DFT results

crystal & symmetry & case & method & remark & result \\
\hline
C15 ZrZn2 & Fd-3m & - & rev-vdW-DF2 & not checked against measurements & Gibbs formation energy at 200 °C, harmonic phonons -0.276 eV per atom; Gibbs formation energy at 300 °C, harmonic phonons -0.270 eV per atom; Gibbs formation energy at 400 °C, harmonic phonons -0.264 eV per atom \\
the reaction Al(C2H5)3F* → Al(C2H5)3* + F* on Al-terminated γ-TiAl(110) & - & - & rev-vdW-DF2 & this method missed its lab check; the surface itself rearranges; DFT didn't follow the whole path & forward activation barrier from the adsorbed reactant 0.87 eV \\
isolated Cu adatom on Ru(0001) with 25% Co in the top layer & - & - & transition-state theory on PBEsol & not checked against measurements; the added element's arrangement is assumed & Γ_hop per path in the easiest direction at 25 °C 9e+08 s⁻¹; Γ_hop per path in the easiest direction at 100 °C 4.3e+09 s⁻¹; Γ_hop per path in the easiest direction at 250 °C 2.5e+10 s⁻¹; Γ_hop per path in the easiest direction at 400 °C 6.7e+10 s⁻¹ \\
polar orthorhombic Hf0.5Zr0.5O2 with Si substituting for 3.12% of the cations & - & unstressed, one Zr16Hf15SiO64 SQS, +P to −P along the lowest unconstrained path located, 32 f.u. switched & r2SCAN+rVV10 & - & volume per cation at the transition state 33.50 Å³; calculated band gap Eg (at the transition state) 4.68 eV \\
gas-phase reaction AlCl2(NEt2) → AlHCl2 + EtN=CHMe & - & - & r2SCAN-D4//PBE0-D3(BJ) & not checked against measurements & reaction enthalpy change, ΔH_rxn (298 K) 163.4 kJ/mol \\
L12-Al3Sc(111)/F (8.1 nm⁻²)/L12-Al3Sc(111) stack & - & order bottom → top, close-packed rows parallel, leads in twin relation & r2SCAN & this method missed its lab check; an idealized interface; a lower structure may exist & smallest work of separation among the possible fracture planes 1.33 J m⁻² \\
reaction SiOCH(CH3)2* → CH3CH(CH3)O* + Si* on Si-terminated C49-TiSi2(021) (axes a < c < b) & - & - & RPBE//rev-vdW-DF2 & - & forward activation barrier from the adsorbed reactant 1.02 eV \\
single Ag atom on free-standing ML 1H-WSe2 with an in-plane Se divacancy, both vacancies in the top face at adjacent sites & - & - & RPBE on r2SCAN+rVV10 geometries & not checked against measurements & through-layer migration barrier for an atom landing on the upper face, relative to its landing site 4.34 eV; permeation barrier through the sheet from the lower side, relative to the adsorption site where the atom lands 2.91 eV \\
reaction Si2H6* → SiH3SiH2* + H* on Si-terminated CoSi2(111) precovered with 6.3 CH2CHCH2 per nm² & - & 1.12 nm² of surface per periodic cell & rev-vdW-DF2 & the surface itself rearranges; the search may have missed a lower arrangement of the layer; the barrier may be too low, as DFT didn't follow the whole path; a lower path may have been missed & dTS(Si-H), breaking bond 2.38 Å; magnitude of the TS imaginary frequency with the slab atoms held fixed 83 cm⁻¹; q_Bader(ads) at the TS -0.47 e; zero-point energy contribution to the forward activation barrier -0.04 eV \\
second transition state in the aqueous cleavage of the Si-O bond of Si(OH)3-OSiH3 (a cluster model of SiO2) by water (helped by F⁻) & - & 3 further explicit waters, etchant at 1 mol/L, associative path; at this point: Si-O breaks and H transfer & ωB97M-V/SMD//B3LYP-D4 & - & bond order (Wiberg) of the Si–O linkage to the departing fragment 0.37; central Si atomic charge (IAO) 1.86 e; IAO-derived partial atomic charge on the O being displaced -0.92 e \\
4H-SiC & - & O_{C}, 4H polytype, charge +2, on the C site with 4 Si at 1.88 to 1.90 Å, atom: Si with 3 C at 1.84 Å and 1 O at 2.00 Å, 2.0 Å from the defect & PBEsol ΔSCF on r2SCAN geometries & such values missed their lab check; the frozen core may make Si's shifts 10 to 20% too large & silicon 2p core-electron binding energy minus its value at the same site in the defect-free lattice 1.74 eV; Si 2p core-level binding energy shift relative to the average over Si sites in the perfect crystal 1.72 eV \\
GaSb-I & - & Ge_{Sb}, defect charge of -1 & PBEsol & the host's gap nearly or wholly closes in this functional & longitudinal force constant ΦL(Ge–Ga) for the 4 Ga atoms nearest to Ge 6.0 eV/Å² \\
bare Rh(111) & - & C atom (bonded to N and 2 C, and to Rh of the surface; one of 2 alike) of intact adsorbed benzotriazole, coverage 1.01 per nm² & r2SCAN on r2SCAN+rVV10 geometries & - & ground-state Bader charge of C 0.31 e; QTAIM charge of C in the presence of the core hole, including the hole's charge -0.80 e; adsorbate Bader electron gain in the core-hole state (overstates charge transfer) 0.91; initial-state C 1s CLS range over like atoms (max − min) 0.28 eV \\
monoclinic ZrO2 (P21/c) alloyed with Zn and W at 3.12% and 3.12% of the metal sites, respectively & - & 0 GPa, Zr30ZnWO64 quasirandom supercell, single configuration & LDA & - & direction-averaged clamped-strain static permittivity 20.3; ε_min^S (static, smallest principal value) 16.7; intermediate principal component of the static permittivity tensor (clamped) 21.2; highest principal static k value at fixed strain 23.1 \\
bare, unpassivated (110) NiAl & - & Cl atom (bonded to Al and Ni of the surface) of reacted SiMe2Cl2 (split into C2H6ClSi (on Al and Ni) and Cl (on Al and Ni)), surface coverage 1.08 nm⁻² & r2SCAN on r2SCAN+rVV10 geometries & other products may be lower & ground-state Bader charge of Cl -0.74 e; QTAIM charge of Cl in the presence of the core hole, including the hole's charge -0.12 e; adsorbate Bader electron gain in the core-hole state (overstates charge transfer) 0.45 \\
monoclinic Ga2O3 & - & Te_{O}, O site in a shell of 3 Ga, mean radius 1.91 Å, charge states +4 and +3 with net moments of 0 μB and 1 μB respectively & HISS & the same atoms are lower as another defect; a lower electronic state was found; one charge is never the lowest (negative U); one vibration describes it poorly; an unsure charge correction; the host also self-traps holes; from an extrapolated curve; such barriers missed their lab check, and real ones can be far lower & non-radiative hole-capture barrier by Marcus theory, starting from charge state +3 0.02 eV \\